We ran DD-PBE0 on HSE06 geometries on N_i-Ti_Si in 4H-silicon carbide (4H polytype, charge +2, spin 1/2, on the quasi-cubic site of Si, about Cs symmetry, nucleus: C with 1 N at 1.26 Å, 2 Si at 1.90 Å and 1 Ti at 2.79 Å, 1.26 Å from the atom with the most spin) and found that its ¹³C isotropic hyperfine parameter a_iso is -28.4 MHz, its ¹³C anisotropic hyperfine parameter b (A∥ = a + 2b) is 14.7 MHz and its net unpaired spin inside the atomic Voronoi polyhedron is 0.117 electrons.